First-principles data

When a Si dangling-bond trap with three C back-bonds near the nitridated SiO₂/4H-SiC interface on the polar faces (0.7 Å into the 4H-SiC from interface 1, the Si face, (0001), of 4H-SiC against nitrided SiO2, total charge 0, reaction: Si-H + NH3 → Si-NH2 + H2) is calculated with HISS (remark: one path at one site in one model; an end point may not be fully relaxed; not checked against measurements), the backward barrier is 0.32 eV.
When the reaction O-H* + ZnMe2 → O-ZnMe* + CH4 (first ligand exchange) on hydroxylated ZnO (wurtzite) (0001), 5.6 bridging OH/nm^2 (surface cell area 1.08 nm²) is calculated with HSE06-D3(BJ)//r²SCAN+rVV10 (remark: r2SCAN+rVV10 missed its lab check on barriers; a higher saddle may lie on the way; the polar slab has an unscreened field; the saddle covers only a later part of the step; the saddle covers only part of the step), the Eb,rev referenced to the adsorbed products is 0.90 eV.
We ran r²SCAN+rVV10 on oxygen vacancy near the GeO₂/Ge(001) interface (1.9 Å into the amorphous GeO2 from interface 1, total charge 0, reaction: Ge-Ge + HF → Ge-F + H-Ge) (remark: one path at one site in one model; an end point may not be fully relaxed; the products have a lower arrangement; not checked against measurements) and found that its backward barrier is 1.29 eV and its total-energy change from initial to final state is 0.48 eV.
When the reaction SiH4(g) + NH2* → NH(SiH3)* + H2(g) (exchange with a surface group; the two bonds swap partners) at a surface Ga atom on GaN(0001) with H background coverage around the reaction site (fractional H surface coverage 0.75, Ga-H at a neighbouring site, slab supercell with 1.05 nm² surface area per side) is calculated with r²SCAN+rVV10 (remark: not checked against measurements; a higher saddle may lie on the way; the saddle covers only a later part of the step; the saddle covers only part of the step; the surface rearranged as it relaxed), the Eb,rev referenced to the adsorbed products is 0.37 eV.
We ran r²SCAN+rVV10 on the etch step (*Si)2(*SiH)Si(NH2) + HBr(g) → (*Si)2(*SiH)SiBr + NH3(g) (HBr replacing NH2) on Si(100)-(2×1) fully covered by NH₂–Si–Si–H dimers, all oriented the same way within the row (1.18 nm² supercell) (remark: this method missed its lab check on barriers; a higher saddle may lie on the way; a lower path may exist; the saddle covers only a later part of the step; the saddle covers only part of the step) and found that its reverse activation barrier with respect to the adsorbed final state is 0.48 eV.
We ran r²SCAN+rVV10 on the etch step (*Ge)(*Si)(*SiF)GeF + F(g) → (*Ge)(*Si)GeF2 + *SiF• (F• breaking the Ge-Si dimer bond, from the Ge side) on Si₀.₅Ge₀.₅(100)(2×1) with one F per dimer atom (at a site where one Ge atom starts bonded to F at 1.74, Si at 2.40, Si at 2.47, Ge at 2.44 Å, 1.22 nm² cell) (remark: this method missed its lab check on barriers; a barrierless path may exist; a lower path may exist; any barrier to the etchant's arrival is left out; its electronic state is in doubt; one random arrangement of the alloy; semilocal DFT tends to lower or remove radicals' barriers; the saddle covers only a later part of the step; the saddle covers only part of the step) and found that its barrier height for the reverse reaction is 0.45 eV.
When an N dangling bond (backed by two Si) near the interface of Si3N4 on Si(001) (0.0 Å into the Si from interface 2, total charge -1, reaction: N-H + H in a bond of the channel → bare N + H2) is calculated with HSE (remark: one path at one site in one model; the bonds that change differ from those named; the end is hardly a minimum; not checked against measurements), the backward barrier is 0.02 eV and the total-energy change from initial to final state is 1.27 eV.
We ran rev-vdW-DF2//r²SCAN+rVV10 on the etch step (*O)SiF3 + HF(g) → *OH + SiF4(g) (HF breaking the last Si-O back bond, with a neighbouring group of the surface as the proton's relay; once the site has reacted with 2 HF) on a-SiO₂ (1.4 free OH nm⁻²) (initial d(Si-F) = 1.56, 1.57, 1.58 Å and d(Si-O) = 1.59 Å at the reacting Si, 1.59 Å bond broken, cell area 1.45 nm²) (remark: r2SCAN+rVV10 missed its lab check on barriers; a higher saddle may lie on the way; one patch of a glass that a learned potential made; one site of one small amorphous model; the saddle covers only a later part of the step; the saddle covers only part of the step; the surface is metastable, as it has a lower form) and found that its reverse activation barrier with respect to the adsorbed final state is 1.68 eV.
When the etch step (*N)2SiCl2 + HF(g) → (*N)SiCl2F + *NH (HF breaking the Si-N back bond; once the site has reacted with 1 HCl; the site also has a dative bond to *NH2) on Cl/NH-terminated β-Si₃N₄(0001) (6.0 Cl/nm², 6.0 NH/nm²) (1.50 nm² supercell) is calculated with r²SCAN+rVV10 (remark: this method missed its lab check on barriers; a barrierless path may exist; includes the relief of any strain from the step before; other bonds change too), the backward barrier is 2.46 eV.
We ran r²SCAN+rVV10 on the reaction AsH2* + H* → AsH* + H2(g) (elimination from an adsorbed fragment; the group's H leaves with the other site's H) at two bonded surface atoms (Ge-AsH2 and Ge-H) on H-terminated Ge(110) except at the reaction site (surface cell area 1.36 nm²) (remark: not checked against measurements; the path's product lies well above the lowest) and found that its Eb,rev referenced to the adsorbed products is 0.09 eV.
We ran RPBE//r²SCAN+rVV10 on the reaction NH2* + H* → NH3(g) (recombinative desorption) at two neighbouring top atoms (In-NH2 and In-H) on InN(0001) with H background coverage around the reaction site (three-quarters of the surface atoms H-terminated, A = 1.30 nm² per cell) (remark: r2SCAN+rVV10 missed its lab check on barriers; a structure isn't fully relaxed; its electronic state is in doubt; the surface rearranged as it relaxed) and found that its Eb,rev referenced to the adsorbed products is 1.41 eV and its ΔE‡_overall, largest rise from any state to a subsequent one, desorption step included is 1.10 eV.
When a Si3≡Si• dangling bond near the Al₂O₃/Si(001) interface (0.5 Å into the Si from interface 2, the lower (001) face of Si against Al2O3, total charge 0, reaction: Si• + NH3 → Si-NH2 + H) is calculated with RPBE (remark: one path at one site in one model; the bonds that change differ from those named; the end is hardly a minimum; the products have a lower arrangement; no saddle lies above both ends; not checked against measurements), the backward barrier is 0.00 eV.
When an O vacancy near the a-HfO₂/monolayer-WSe₂ interface (6.3 Å into the amorphous HfO2 from interface 1, total charge 0, reaction: among the atoms of the O vacancy + H2, a step that breaks Hf-O, Hf-O, Hf-O and Hf-H and forms Hf-H and Hf-O) is calculated with HSE06+D3(BJ) (remark: one path at one site in one model; a more direct path may be much lower; not checked against measurements), the backward barrier is 0.29 eV.
We ran HSE06-D3(BJ)//r²SCAN+rVV10 on the reaction Ti(OiPr)4 → Ti(OiPr)3* + OiPr* (dissociative adsorption) on bare monoclinic ZrO₂(1̄11) (1.33 nm² surface cell) (remark: r2SCAN+rVV10 missed its lab check on barriers; a higher saddle may lie on the way; the saddle covers only a later part of the step; the saddle covers only part of the step) and found that its reverse activation barrier Ea,r is 0.47 eV.
When the reaction Ti(NMe2)4 → Ti(NMe2)3* + NMe2* (dissociative adsorption) on adsorbate-free InAs(110) (surface cell area 1.57 nm²) is calculated with RPBE//r²SCAN+rVV10 (remark: r2SCAN+rVV10 missed its lab check on barriers; a higher saddle may lie on the way; the saddle covers only a later part of the step; the saddle covers only part of the step), the reverse activation barrier Ea(rev) is 0.22 eV.
When a Ge dangling bond (backed by two Si and one Ge) near the interface of SiO2 on relaxed Si0.75Ge0.25(001) (0.9 Å into the Si0.75Ge0.25 from interface 1, total charge 0, reaction: Ge• + HF → Ge-F + H) is calculated with HISS (remark: one path at one site in one model; the released atom ends up bonded, not free; the products have a lower arrangement; not checked against measurements), the backward barrier is 0.98 eV and the total-energy change from initial to final state is 0.58 eV.
When the etch step *Ta + *OH + HF(g) + NH3(g) → *Ta-F + H2O(g) + NH3(g) (HF turning OH into H2O, with NH3 as the proton's relay) on amorphous Ta2O5 with 4.7 OH per nm² (at a site with one Ta that starts bonded to O at 1.88, O at 1.89, O at 1.90, O at 1.91 and O at 2.05 Å, 1.27 nm² cell) is calculated with rev-vdW-DF2//r²SCAN+rVV10 (remark: not checked against measurements; a higher saddle may lie on the way; one patch of a glass that a learned potential made; the saddle covers only a later part of the step; the saddle covers only part of the step; the surface is metastable, as it has a lower form), the reverse activation barrier with respect to the adsorbed final state is 0.04 eV.
When a Si dangling bond (backed by two O and one Si) near the interface of SiO2 on Si(110) (1.4 Å into the amorphous SiO2 from interface 1, total charge 0, reaction: among the atoms of Si• + H2S, a step that breaks S-H and forms Si-H) is calculated with LC-ωPBE (remark: one path at one site in one model; a more direct path may be much lower; the products have a lower arrangement; not checked against measurements), the backward barrier is 0.57 eV.
We ran HISS on an O vacancy near the interface of amorphous SiO2 on β-Ga2O3(-201) (5.1 Å into the amorphous SiO2 from interface 1, total charge +1, reaction: Si-H-Si → Si-Si + H on a nearby anion) (remark: one path at one site in one model; the products have a lower arrangement; not checked against measurements) and found that its backward barrier is 1.91 eV and its total-energy change from initial to final state is 0.76 eV.
When the etch step COF2(g) → COF (on 1 P) + F (on 1 In) (COF2 breaking its C-F bond) on bare InP(110) (1.47 nm² cell) is calculated with ωB97M-V//r²SCAN+rVV10 (remark: not checked against measurements; the path starts from an adduct; the saddle covers only a later part of the step; the saddle covers only part of the step), the barrier height for the reverse reaction is 0.55 eV.
When a Ge dangling bond (backed by two Si and one Ge) near the interface of SiO2 on relaxed Si0.5Ge0.5(001) (0.9 Å into the Si0.5Ge0.5 from interface 1, total charge 0, reaction: Ge• + NH3 → Ge-NH2 + H) is calculated with HISS (remark: one path at one site in one model; the bonds that change differ from those named; the released atom ends up bonded, not free; not checked against measurements), the backward barrier is 0.18 eV.
When the etch step *Al + *NH2 + HCl(g) + H2O(g) → *Al-Cl + H2O(g) + NH3(g) (HCl turning NH2 into NH3, with H2O as the proton's relay) on NH₂/H-terminated AlN(101̄0) (one NH₂ per surface Al, one H per surface N) (0.93 nm² supercell) is calculated with HSE06-D3(BJ)//r²SCAN+rVV10 (remark: not checked against measurements; a higher saddle may lie on the way; the saddle covers only a later part of the step; the saddle covers only part of the step), the reverse activation barrier with respect to the adsorbed final state is 0.82 eV.
When the reaction SiH2Cl* → SiH2* + Cl* (further dissociation; following SiH2Cl2 → SiH2Cl* + Cl*; the grafted Si is bonded to three Ta of the surface) on bare Ta(110) (1.23 nm² cell) is calculated with RPBE//r²SCAN+rVV10 (remark: not checked against measurements), the reverse activation barrier Ea(rev) is 1.43 eV.
When the etch step *NH2 + *NH → *N + NH3(g) (NH3 forming from NH2 and a neighbouring NH; once the site has reacted with 3 HBr) on clean (100) surface of TiN (surface unit cell of 1.16 nm²) is calculated with RPBE//r²SCAN+rVV10 (remark: not checked against measurements; a higher saddle may lie on the way; its electronic state is in doubt; the initial surface may have a lower form; the reference surface relaxed to a lower form; the saddle covers only a later part of the step; the saddle covers only part of the step), the reverse barrier height referenced to the adsorbed products is 1.73 eV.
When the etch step (*C)2(*CH)CH + NF2(g) → (*C)2(*CH)C• + NHF2(g) (NF2• taking H) on diamond(100)-(2×1), with one H on each dimer atom (1.01 nm² supercell) is calculated with rev-vdW-DF2//r²SCAN+rVV10 (remark: r2SCAN+rVV10 missed its lab check on barriers; semilocal DFT tends to lower or remove radicals' barriers; the product is barely a minimum), the reverse activation barrier with respect to the adsorbed final state is -0.02 eV.
We ran rev-vdW-DF2//r²SCAN+rVV10 on the etch step *InF4 + HCl(g) → *InF4-Cl + H (on 1 F) (HCl splitting its H-Cl bond) on fluorinated bixbyite In2O3(111), with 10.1 F per nm² (1.78 nm² cell) (remark: not checked against measurements; a barrierless path may exist; other bonds change too; the product isn't quite the equation's; the surface has many forms, and lower ones may exist) and found that its backward barrier is 0.34 eV.
We ran r²SCAN+rVV10 on a Si3≡Si• dangling bond near the HfO₂/Si(001) interface (0.7 Å into the Si from interface 2, the lower (001) face of Si against HfO2, total charge 0, reaction: Si-F + H2O → Si-OH + HF) (remark: one path at one site in one model; an end point may not be fully relaxed; more than one step, with one saddle converged; the path dips below its end; not checked against measurements) and found that its backward barrier is 0.54 eV.
We ran rev-vdW-DF2//r²SCAN+rVV10 on the etch step (*Si)3CH + NF2(g) → (*Si)3C• + NHF2(g) (NF2• taking H) on 4H-SiC(0001̄):H (1 H per top C) (0.98 nm² supercell) (remark: r2SCAN+rVV10 missed its lab check on barriers; on the hexagonally stacked one of this polytype's two terraces; semilocal DFT tends to lower or remove radicals' barriers; the product is barely a minimum) and found that its reverse activation barrier with respect to the adsorbed final state is -0.02 eV.